Simulation summary

crystal  space group  system  theory  remark  result
ordered AgInTe0.5Se1.5  C2  Va(Te)  r2SCAN+rVV10 with HSE06 band edges  further charges may be stable  E(+2/0) - E_VBM 0.15 eV; E_CBM - E(+2/0) 0.78 eV; E(0/-1) - E_VBM 0.89 eV; E_CBM - E(0/-1) 0.04 eV
IrNi8  I4/mmm  (110) face, top layer 3 Ni, then Ni2Ir  DFT (r2SCAN)  -  E_vac − EF 4.8 eV